{"compound": "aqueous conversion of [Y(C2H3O2)2(H2O)5]⁺ (tricapped trigonal prismatic, singlet, ligand bound by 4 carboxyl O) to [Y(C2H3O2)2(H2O)6]⁺ (square antiprismatic, singlet, ligand bound by 2 carboxyl O)", "system": "balanced by liquid water; ligand, in any protonation state: acetate", "method": "ωB97M-V/SMD//B3LYP-D4 with 12 explicit outer waters and a learned potential's vibrations", "remark": "not checked against measurements; unsure by about 10 kJ/mol", "standard Gibbs energy change at 25 °C [kJ mol⁻¹]": 16.0}
{"compound": "Ta", "space_group": "Im-3m, No. 229", "system": "interstitial Ir (Ir_i) diffusion", "method": "PBEsol on r2SCAN geometries", "remark": "the same calculation in r2SCAN missed its lab check", "highest transition-state energy, with the substitutional dopant as the zero of energy [eV]": 4.91}